compound & space group & case & functional & remark & highest phonon wavenumber at q = 0 (without LO–TO splitting) [1/cm] \\
\hline
YVOSe$_{2}$ & C2/m, No. 12 & P = 10 GPa & r²SCAN & without LO-TO splitting & 544 \\